Simulation summary

Al$_2$TeSe$_4$ in I4/m, (110) slab; r2SCAN+rVV10; surface energy σ: 0.37 J m⁻²
LiPrTe in P4/nmm, (001) slab; r2SCAN meta-GGA; surface energy σ: 0.33 J m⁻²
CdP$_4$ in P2$_1$/c, (11$\bar{1}$) slab; r2SCAN meta-GGA; surface energy σ: 0.64 J m⁻²
ZnInAsSe in R3m, (10$\bar{1}$4) slab; r2SCAN+rVV10; surface energy σ: 0.75 J m⁻²
LaPd$_2$Al$_2$ in P4/nmm, (103) slab; r2SCAN meta-GGA; surface energy σ: 1.22 J m⁻²
CsPt2P2 in C2/m, (110) surface; r2SCAN meta-GGA; surface energy σ: 0.37 J m⁻²
ErB2C2 in P4/mbm, tetragonal, (102) surface; r2SCAN meta-GGA; surface energy σ: 1.95 J m⁻²
MgCrO$_4$ in Cmcm, (011) slab, spin-restricted; r2SCAN meta-GGA; surface energy σ: 0.55 J m⁻²
Mg$_6$TiO$_8$ in Fm$\bar{3}$m, (100) slab; r2SCAN+rVV10; surface energy σ: 1.22 J m⁻²
Ba3Al3Si2 in Cmcm, (010) surface; r2SCAN meta-GGA; surface energy σ: 0.56 J m⁻²
Cu2SnBr6 in R-3, (10-11) surface; r2SCAN meta-GGA; surface energy σ: 0.09 J m⁻²
BaV2O6 in C222, (001) surface; r2SCAN meta-GGA; surface energy σ: 0.56 J m⁻²